DFT results

a free-standing (011) film of 8 cation layers cut from monoclinic (P21/c) HfO2 (with 3 H2O taken up on each face per 37 Å² cell) was studied in r2SCAN+rVV10 (remark: not checked against measurements), where its mean cation Bader charge in cation layer 1 (counted from the surface, mean of both faces) equals 2.68 e, its mean cation Bader charge in cation layer 2 (counted from the surface, mean of both faces) equals 2.65 e, its mean cation Bader charge in cation layer 3 (counted from the surface, mean of both faces) equals 2.65 e and its mean cation Bader charge in cation layer 4 (counted from the surface, mean of both faces) equals 2.65 e. Within r2SCAN+rVV10, a freestanding (010)-oriented Hf0.5Zr0.5O2 thin film 2 cation layers thick, cut from the ferroelectric orthorhombic Pca2_1 phase (polar along c, Hf and Zr ordered in alternate layers, after adsorption of 2 H2O on each face of the 27 Å² cell) (remark: not checked against measurements) is found to have a mean cation Bader charge in cation layer 1 (counted from the surface, mean of both faces) of 2.68 e. Within r2SCAN+rVV10, a freestanding (110)-oriented ZrO2 thin film 8 cation layers thick, cut from the ferroelectric orthorhombic Pca2_1 phase (P ∥ c, 3 HCl(ads) per face, 37 Å² cell) (remark: not checked against measurements) is found to have a mean cation Bader charge in cation layer 1 (counted from the surface, mean of both faces) of 2.64 e, a mean cation Bader charge in cation layer 2 (counted from the surface, mean of both faces) of 2.66 e, a mean cation Bader charge in cation layer 3 (counted from the surface, mean of both faces) of 2.68 e and a mean cation Bader charge in cation layer 4 (counted from the surface, mean of both faces) of 2.68 e.